First-principles data

formula & symmetry & case & theory & remark & work function [eV] \\
\hline
(10-10)-oriented Mn3Ta2Si surface & P6_3/mmc & thickness t = 8.3 Å & HISS & doubtful & 4.59 \\
(100)-oriented W2Nb5Ta surface & I4/mmm & thickness t = 9.1 Å & PBEsol & - & 4.62 \\
Pd2PtHf & - & (100)-cut slab, t_film ≈ 10 Å, surface ∥ parent {110}_tet, Cu replacing the outermost Pd & r2SCAN & - & 4.23 \\
(100)-oriented Rh2LaSi2 surface & I4/mmm & thickness t = 6.1 Å & r2SCAN & - & 3.93 \\
InBi2SbTe6 & - & (010)-cut slab, ~10 Å thick, indexed on the ordered crystal's axes, outermost Sb replaced by V & HSE06 & - & 4.34 \\
(100)-oriented Ga2Pt2Ca surface & P4/nmm & thickness t = 6.1 Å & r2SCAN & - & 3.89 \\
(110)-oriented In2Rh3Mg surface & P4/mmm & thickness t = 9.0 Å & TM & - & 4.47 \\
(0001)-oriented Mn3Cr2V4 surface & P-3m1 & thickness t = 14.9 Å & r2SCAN & - & 4.29 \\